Q: What does DFT-r2SCAN give for AgAlSeS in P3m1, #156?
A: The formation energy is -0.7 eV per atom.

Q: What does PET-OMat-S (machine-learned potential) give for MgCaK2As2 in P-4m2, #115?
A: The elastic constant C44 is 10.33 GPa, the Poisson's ratio (Hill average) is 0.249, the longitudinal speed of sound in a polycrystal is 4.049 km/s, the transverse speed of sound in a polycrystal is 2.341 km/s and the elastic Debye temperature is 247.6 K.

Q: What does evGW@r2SCAN give for aluminum antimonide in P42/mnm, #136?
A: The calculated smallest direct gap is 1.802 eV.
In the lab, AlSb (F-43m) shows a smallest direct gap of 2.22 eV (single crystal, 300 K, p-type, electroreflectance).

Task: estimate the DFT-r2SCAN result for InSnRbBr4Cl2 in C2, #5.
Answer: mean electron effective mass 0.98 electron masses

Q: What does DFT (LDA) give for Mg2Hg2Se3Te in P-4m2, #115?
A: The shear modulus (Hill average) is 14.90 GPa, the Young's modulus (Hill average) is 40.68 GPa, the elastic constant C11 is 78.72 GPa, the elastic constant C12 is 34.35 GPa and the elastic constant C13 is 44.47 GPa.

Q: What does DFT-HSE06 give for SnRe3 in Pm-3n, #223 (remark: doubtful: the cell is unstable against strain in DFT)?
A: The elastic constant C11 is 481.6 GPa, the elastic constant C12 is 206.0 GPa and the elastic constant C44 is -51.79 GPa.

Task: estimate the DFT-r2SCAN result for BaWF6 in Fm-3m (-2% uniaxial strain along [001]).
Answer: lowest optical phonon at the zone centre (negative if imaginary) -41.06 cm⁻¹

Task: estimate the DFT-PBEsol result for NiMn5 in P-62m, #189.
Answer: formation energy -0.1 eV per atom